Simulation summary

crystal  space group  system  method  remark  formation energy of a pair of neighbouring anti-site defects [eV]
tetragonal Ti3Ge  I-4  Ge–Ti antisite pair, charge: 0  DFT-r2SCAN  -  2.16
rhombohedral SrCa2Pd2Pt7  R-3m  Pd–Pt antisite pair, charge: 0  DFT-r2SCAN  -  0.36
Ti3SiC2 MAX phase  -  Si–Ti antisite pair, charge: 0  DFT-r2SCAN  -  3.60
calcite-type ScBO3  R-3c  B–Sc antisite pair, charge: 0  DFT-r2SCAN  ends as another defect, in which an exchanged atom lies far from the site that it was given  3.41
rhombohedral Sb8Te9  R-3m  Sb–Te antisite pair, charge: 0  r2SCAN+rVV10  -  0.33
Al5P3Se3  Pmm2  P and Se on each other's sites, charge: 0  DFT-r2SCAN  -  1.09
monoclinic Rb2Se2O7  C2/c  O–Se antisite pair, charge: 0  DFT-r2SCAN  ends as another defect, in which an exchanged atom lies far from the site that it was given  5.04
A15 Ti3Ir  Pm-3n  Ir–Ti antisite pair, charge: 0  DFT-r2SCAN  -  1.27
hexagonal SrTa4O11  P6_322  Sr–Ta antisite pair, charge: 0  DFT-r2SCAN  -  4.56
orthorhombic CoRu  Pmma  Co–Ru antisite pair, charge: 0  DFT-r2SCAN  -  -0.10
orthorhombic Ba4GaSbO8  Cmmm  Ga–Sb antisite pair, charge: 0  DFT-r2SCAN  -  0.52
Ga2GeO5  Pnnm  Ga and Ge on each other's sites, charge: 0  DFT-r2SCAN  -  0.46
Y3ScRh8  R3m  Sc and Y on each other's sites, charge: 0  DFT-r2SCAN  -  -0.05
orthorhombic Pd4Si  Cmmm  Pd–Si antisite pair, charge: 0  DFT-r2SCAN  -  2.15
gupeiite (Fe3Si)  -  Fe–Si antisite pair, charge: 0  DFT-r2SCAN  -  0.88
pyroxene-type BiGaO3  -  Bi–Ga antisite pair, charge: 0  DFT-r2SCAN  -  1.79
defect chalcopyrite CoGa2S4  -  Co–Ga antisite pair, charge: 0  DFT-r2SCAN  -  0.27
spinel ZnGa2O4  Fd-3m  Ga and Zn on each other's sites, charge: 0  DFT-r2SCAN  -  0.61
hexagonal V2RhC  P6_3/mmc  Rh–V antisite pair, charge: 0  DFT-r2SCAN  -  2.07
CaLaFeVO6  Pc  Fe and V on each other's sites, charge: 0  r2SCAN+U  -  0.05
Sc2Ni2In  P4/mbm  In and Sc on each other's sites, charge: 0  DFT-r2SCAN  -  1.55
pseudowollastonite-type SrGeO3  C2/c  Ge–Sr antisite pair, charge: 0  DFT-r2SCAN  ends as another defect, in which an exchanged atom lies far from the site that it was given  4.63
cubic BaPdSi  P2_13  Pd–Si antisite pair, charge: 0  DFT-r2SCAN  -  1.53
orthorhombic CdSiAsP  I2_12_12_1  Cd–Si antisite pair, charge: 0  DFT-r2SCAN  -  1.81